Computed values

compound  symmetry  case  theory  remark  result
tetragonal BaPtSi3  I4mm  neutral Si_Pt, 25-atom cell  LAK  -  density of electronic states g(E) within roughly 0.4 eV on either side of the Fermi level 0.248 states/eV per atom
monoclinic HfZrN2  Pm  -  PBEsol  -  density of electronic states g(E) within roughly 0.4 eV on either side of the Fermi level 0.304 states/eV per atom
hexagonal Y3Fe2  P63/m  -  PBE+rVV10L  -  density of electronic states g(E) within roughly 0.4 eV on either side of the Fermi level 1.156 states/eV per atom; spin polarization ratio near the Fermi energy -27.99 %; maximum local spin moment 1.064 μB
LuAu2In  Fm-3m  -  PBEsol  -  density of electronic states g(E) within roughly 0.4 eV on either side of the Fermi level 0.388 states/eV per atom
TaWMo2P4  Pmm2  As substituting for P (next to 2 Mo and 4 W), under -0.8% of biaxial strain in the (001) plane (on the ordered crystal's own axes), 12.5% As  PBE  -  density of electronic states g(E) within roughly 0.4 eV on either side of the Fermi level 0.388 states/eV per atom
L10 PtPd  P4/mmm  neutral V_Pd, under -0.5% of biaxial strain in the (001) plane, 32-atom cell  PBEsol  -  density of electronic states g(E) within roughly 0.4 eV on either side of the Fermi level 1.457 states/eV per atom
tetragonal LiCoAs  P4/nmm  neutral As_Co, 24-atom cell  r2SCAN  -  density of electronic states g(E) within roughly 0.4 eV on either side of the Fermi level 0.537 states/eV per atom
CrB  Cmcm  neutral H interstitial, 24-atom cell  LDA  -  density of electronic states g(E) within roughly 0.4 eV on either side of the Fermi level 0.682 states/eV per atom
Hf4CN3  Cmmm  B substituting for N (site 1 of 2), 1 in 12  PBEsol  doubtful  density of electronic states g(E) within roughly 0.4 eV on either side of the Fermi level 0.226 states/eV per atom
HfTiIr2Si4  Pm  Zn substituting for Si (site 4 of 4), under +2% of biaxial strain in the (001) plane (on the ordered crystal's own axes), 6.25% Zn  PBEsol  -  density of electronic states g(E) within roughly 0.4 eV on either side of the Fermi level 0.521 states/eV per atom
rhombohedral Ag  R-3m  Au_Ag (site 1 of 2), 8.33% Au  r2SCAN  -  density of electronic states g(E) within roughly 0.4 eV on either side of the Fermi level 0.268 states/eV per atom
cubic ZnTiIr2  Fm-3m  W_Ti, 7.69% W  PBE  doubtful  density of electronic states g(E) within roughly 0.4 eV on either side of the Fermi level 0.290 states/eV per atom
TiRuO4  P-421m  -  r2SCAN  -  density of electronic states g(E) within roughly 0.4 eV on either side of the Fermi level 0.472 states/eV per atom
cubic ThB6  Pm-3m  neutral H_i, 28-atom cell  MS2  -  density of electronic states g(E) within roughly 0.4 eV on either side of the Fermi level 0.214 states/eV per atom
cubic Hf3TiN4  Pm-3m  -  optB88-vdW  -  density of electronic states g(E) within roughly 0.4 eV on either side of the Fermi level 0.387 states/eV per atom
trigonal Zr6CN5  P-3m1  -  r2SCAN  -  density of electronic states g(E) within roughly 0.4 eV on either side of the Fermi level 0.287 states/eV per atom